TiTaCN (R-3m) was studied in r²SCAN, where its ab-plane electron-phonon resistivity at 300 K equals 20.89 μΩ-cm, its phonon contribution to the c-axis resistivity at 300 K equals 52.60 μΩ-cm, its electron-phonon coupling parameter equals 0.747 and its conduction-electron mean free path at 300 K equals 4.456 nm.

Li2SnF6 (P-31m) was studied in r²SCAN, where its calculated bandgap energy equals 6.32 eV.